Computed values

1. elementary step Mo(PF2)2(PF3)2* + * → Mo(PF2)2(PF3)* + PF3* on Mo(110): r2SCAN+rVV10//rev-vdW-DF2 (remark: the same calculation in rev-vdW-DF2 missed its lab check; only an estimate, as no saddle converged) activation barrier from the adsorbed reactant 0.56 eV
2. CH3N(CH)CH3(ads) → CH3N(CH)CH2(ads) + H(ads) on Ni-terminated δ-Ni2Si(100) (axes b < a < c): optB88-vdW//rev-vdW-DF2 (remark: the same calculation in rev-vdW-DF2 missed its lab check) activation barrier from the adsorbed reactant 0.79 eV
3. elementary step Al(CH3)3F* + * → Al(CH3)2F* + CH3* on Ru(0001): rev-vdW-DF2 (remark: this method missed its lab check; a bond is so stretched that an adsorbate may be little more than its pieces; a pose with a barely broken bond is lower; a reactant or product has no intact minimum) activation barrier from the adsorbed reactant 0.04 eV
4. reaction EtCpH* → (EtCp)* + H* on Co/Si-terminated CoSi2(110), EtCpH: 1-ethylcyclopentadiene: rev-vdW-DF2 (remark: this method missed its lab check) activation barrier from the adsorbed reactant 0.78 eV, energy of the transition state relative to the gas-phase reactant -0.82 eV
5. Co–I bond cleavage CoI* → Co* + I* on the Co/Si-terminated (100) face of CoSi: optB88-vdW//rev-vdW-DF2 (remark: the same calculation in rev-vdW-DF2 missed its lab check) activation barrier from the adsorbed reactant 0.80 eV
6. loss of one F atom from adsorbed SiF3 to the Ir(211) surface, leaving SiF2* and F*: rev-vdW-DF2 (remark: this method missed its lab check) activation barrier from the adsorbed reactant 1.00 eV
7. Mo(NH2)Cl4*-to-Mo(HCl)(NH)Cl3* conversion on Mo/N-terminated beta-Mo2N(001): optB88-vdW//rev-vdW-DF2 (remark: the same calculation in rev-vdW-DF2 missed its lab check) activation barrier from the adsorbed reactant 1.67 eV
8. the reaction Rh(MeCp)(chd)* → Rh(cyclo[CH2CHCHCHCHCH])(MeCp)* + H* on Rh(211), chd: 1,3-cyclohexadiene: r2SCAN+rVV10//rev-vdW-DF2 (remark: the same calculation in rev-vdW-DF2 missed its lab check; DFT didn't follow the whole path; the slab's lower magnetic state isn't used) activation barrier from the adsorbed reactant 0.11 eV, energy of the transition state relative to the gas-phase reactant -3.59 eV
9. elementary step SiClN(CH3)2* + * → SiN(CH3)2* + Cl* on tetragonal MoSi2(112) with Si termination: rev-vdW-DF2 (remark: this method missed its lab check) activation barrier from the adsorbed reactant 0.43 eV
10. the reaction TiCl2* → TiCl* + Cl* on Si-terminated TiSi(210) (axes b < c < a): optB88-vdW//rev-vdW-DF2 (remark: the same calculation in rev-vdW-DF2 missed its lab check; the top lies below the separated reactants or products) activation barrier from the adsorbed reactant 1.07 eV
11. elementary step CH3N(C)CH2CNC* + * → CH3N(C)CH2C* + CN* on Ni(111): optB88-vdW//rev-vdW-DF2 (remark: the same calculation in rev-vdW-DF2 missed its lab check) activation barrier from the adsorbed reactant 0.45 eV
12. the reaction Ti(NH2)Br* → Ti(NH2)* + Br* on N/Ti-terminated TiN(100): RPBE//rev-vdW-DF2 (remark: the top lies below the separated reactants or products) activation barrier from the adsorbed reactant 1.42 eV
13. reaction Ti(C6H6)* → Ti(cyclo[CCHCHCHCHCH])* + H* on Si-terminated C49-TiSi2(021) (axes a < c < b): r2SCAN+rVV10//rev-vdW-DF2 (remark: the same calculation in rev-vdW-DF2 missed its lab check) activation barrier from the adsorbed reactant 2.10 eV
14. the reaction NbF* → Nb* + F* on Si-terminated NbSi2(10-12): optB88-vdW//rev-vdW-DF2 (remark: the same calculation in rev-vdW-DF2 missed its lab check; the saddle has no imaginary mode on a rigid slab; an earlier saddle may be higher; the top lies below the separated reactants or products) activation barrier from the adsorbed reactant 0.82 eV
15. reaction TaH3(Cp)* → TaH2(Cp)* + H* on Si-terminated TaSi2(10-12): rev-vdW-DF2 (remark: this method missed its lab check; the surface itself rearranges) activation barrier from the adsorbed reactant 0.31 eV
16. formation of surface-bound ethylcyclopentadienyl and SiI from adsorbed cyclo[C(CH2CH3)(SiI)CHCHCHCH] on the Si termination of NiSi2(111): RPBE//rev-vdW-DF2 activation barrier from the adsorbed reactant 0.50 eV
17. reaction CN* → C* + N* on Si-terminated ZrSi2(021) (axes c < a < b): r2SCAN+rVV10//rev-vdW-DF2 (remark: the same calculation in rev-vdW-DF2 missed its lab check) activation barrier from the adsorbed reactant 1.75 eV
18. the reaction Al(CH3)3* → Al(CH3)2* + CH3* on Al/Ni-terminated NiAl(110) precovered with 3.2 CH2CHCH2 per nm², 0.94 nm² cell: RPBE//rev-vdW-DF2 (remark: the saddle has no imaginary mode on a rigid slab; the reactant is unbound in this method, so this means little) activation barrier from the adsorbed reactant 0.54 eV
19. MoOCl4* → MoCl4* + O* on the Si-terminated Mo5Si3(110) surface: RPBE//rev-vdW-DF2 (remark: it probably has a faster way to split; further bonds break past the saddle) activation barrier from the adsorbed reactant 0.31 eV, energy of the transition state relative to the gas-phase reactant -1.22 eV
20. loss of one H atom from adsorbed CH3NC(CH3)NCHO to the Cu(111) surface, leaving CH3NC(CH3)NCO* and H*: rev-vdW-DF2 (remark: this method missed its lab check) activation barrier from the adsorbed reactant 1.25 eV
21. AlH(CH3)2I* → AlH(CH3)2* + I* on the Al-terminated Al3Ta(110) surface: r2SCAN+rVV10//rev-vdW-DF2 (remark: the same calculation in rev-vdW-DF2 missed its lab check; the barrier may be too low, as DFT didn't follow the whole path) activation barrier from the adsorbed reactant 0.30 eV
22. decomposition of adsorbed Ta(NH3)Br4 to adsorbed Ta(NH2)Br4 and adsorbed H on the nitrogen-terminated (10-11) face of ε-TaN: r2SCAN+rVV10//rev-vdW-DF2 (remark: the same calculation in rev-vdW-DF2 missed its lab check; a reactant or product has no intact minimum) activation barrier from the adsorbed reactant 1.29 eV